{"formula": "orthorhombic TiV2W", "sg": "Immm", "xc": "DFT-HSE06", "density of states within about 0.2 eV of the Fermi level [states/eV per atom]": 0.958, "mean Fermi velocity [10⁵ m/s]": 3.956}